Calculated properties

When the (103) face of Cu$_2$ZnS$_6$ in Pnnm is calculated with r²SCAN+rVV10, the work function Φ is 5.2 eV.
When BaNi$_3$Ge$_2$ in P6$_3$/mmc is calculated with r²SCAN, the modulus of rigidity (G) is 28 GPa and the E-modulus is 77 GPa.
We ran HSE06 on 3R β-In$_2$Se$_3$ (carriers: both) and found that its minimum vertical separation between the two highest valence bands near the VBM (HSE06) is 0.30 eV, its directional contrast between electrons and holes in HSE06 is 3.4 and its average effective mass of the heavier carrier (HSE06) is 0.58 m_0.
We ran r²SCAN on CaNiBN in P4/nmm and found that its formation energy per atom is -1.0 eV per atom.
We ran GGA-PBEsol on Mg$_5$Zr$_2$Sb$_4$ in P$\bar{4}$m2 and found that its modulus of rigidity (G) is 31 GPa and its E-modulus is 78 GPa.
We ran r²SCAN+U on Fe5F18 in P-31m and found that its bulk modulus is 29 GPa.
When In$_3$O$_2$ in P$\bar{3}$m1 (wavelength: 633, thickness: 10) is calculated with GGA-PBEsol, the CIE a* is 4, the CIELAB yellow-blue coordinate b* is 2, the chroma is 5, the integrated solar absorptance A$_{sol}$ of an optically flat surface is 28 %, the visible light transmittance of a film 10 nm thick is 67 % and the bandwidth of hyperbolic dispersion is 1.25 eV.
When PdZnAs in F-43m is calculated with r²SCAN, the logarithmic average phonon frequency ω$_{log}$ in r2SCAN is 4.5 meV, the clean-limit London penetration depth (r2SCAN) is 50 nm, the r2SCAN superconducting coherence length in the clean limit is 58 nm, the relative spread of the superconducting gap Δ$_k$ across the Fermi surface in r2SCAN is 17 % and the λ$_{ep}$⟨(ħω)²⟩ with the r²SCAN functional is 123 meV².
When Cs$_2$BiSb in P2$_1$/c (temperature: 300) is calculated with r²SCAN+rVV10, the lattice contribution to the thermal conductivity at 300 K, maximized over direction (Boltzmann equation, r2SCAN functional) is 0.50 W m⁻¹ K⁻¹, the isotopically pure average lattice thermal conductivity at 300 K (r2SCAN, BTE) is 0.39 W m⁻¹ K⁻¹, the proportion of heat-carrying phonon scattering due to four-phonon interactions in an r2SCAN BTE calculation at 300 K is 10.0 %, the phonon mean free path at 50% cumulative lattice thermal conductivity at 300 K (BTE, r2SCAN) is 11.9 nm, the κ$_{lat}$ along the a axis at 300 K from the phonon Boltzmann equation in r2SCAN is 0.34 W m⁻¹ K⁻¹ and the κ$_L$ along b at 300 K (r2SCAN, phonon BTE) is 0.50 W m⁻¹ K⁻¹.
When Mg$_7$Ga$_3$ in P6$_3$mc is calculated with r²SCAN, for the best-conducting or the mean polarisation, the lowest plasmon energy ħω_p (highest-conductivity or averaged polarization) is 12.30 eV.
We ran r²SCAN on FeCo2B in Pnma and found that its V/N is 10 Å3/atom.
When ordered Zn$_6$Ga$_{0.5}$Al$_{1.5}$Sb$_4$Te$_5$ in P2$_1$2$_1$2 is calculated with r²SCAN+rVV10, the V/N is 29 Å3/atom.
We ran r²SCAN on Be$_2$GeO$_4$ in R$\bar{3}$ and found that its formation energy per atom is -2.5 eV per atom.
When MnPdPt$_2$O$_6$ in R3 is calculated with r²SCAN+U, the maximum local moment m$_{max}$ is 4.09 μB, the magnetization is 0.00 T and the energy of the lowest non-ferromagnetic order relative to the ferromagnetic state is -19 meV per magnetic atom.
When the (010) surface of Sc4TiO8 in Amm2 is calculated with LDA, the surface energy σ is 1.0 J/m^2.
We ran r²SCAN+rVV10 on Cu$_2$Ge$_3$As$_2$Te$_2$ in Pc and found that its minimum directional plasma frequency is 0.29 eV, its largest principal value of the plasma frequency tensor is 4.98 eV, its plasma frequency along the a axis is 4.98 eV, its ħω_p,b is 3.40 eV, its plasma frequency ω$_p$ along c is 0.30 eV and its v$_F$ (rms) is 8.60 10⁵ m/s.
We ran HSEsol on Ruddlesden-Popper Ca$_3$Ti$_2$O$_7$ and found that its electronic contribution to the dielectric constant is 4.46, its frequency of the lowest Γ-point optical mode is 115 1/cm, its highest Γ-point phonon frequency including LO–TO splitting is 841 1/cm and its mean polar phonon frequency is 159 1/cm.
When CuZn3InS5 in P1 is calculated with r²SCAN, the modulus of rigidity (G) is 32 GPa and the E-modulus is 84 GPa.
When chalcopyrite BeGeP$_2$ is calculated with r²SCAN, the Debye sound velocity is 5.00 km s⁻¹, the maximum sound velocity over all directions is 7.75 km s⁻¹, the slowest speed of sound in any crystal direction is 3.94 km s⁻¹, the Z$_{ac}$ (polycrystalline) is 25.1 MRayl and the minimum lattice thermal conductivity at 300 K (Cahill model) is 1.12 W m⁻¹ K⁻¹.
When the (131) face of HfMnB$_4$ in Cmmm is calculated with r²SCAN, the surface energy σ is 2.4 J/m^2.
When Na$_2$PbNiO$_4$ in P4$_1$22 is calculated with r²SCAN+U, the formation energy per atom is -1.5 eV per atom.
When WZ GaAs (level: amset-hse06, length: 16, thickness: 5, oxide: 1, gates: 2, supply: 0.7, off: -8) is calculated with DEVSIM and ngspice, from AMSET on HSE06's bands, the RO delay per stage is 3.1 ps and the ring oscillator energy per stage per cycle is 3.37 fJ.
We ran r²SCAN+rVV10 on In2SnTe3 in Immm and found that its magnetic moment per atom is 0.0 μB/atom.
When ZrTi$_2$ in P6/mmm is calculated with r²SCAN, the maximum local moment m$_{max}$ is 0.78 μB, the magnetization is 0.00 T, the absolute DOS spin polarization at E$_F$ is 0.00 % and the energy of the lowest non-ferromagnetic order relative to the ferromagnetic state is -17 meV per magnetic atom.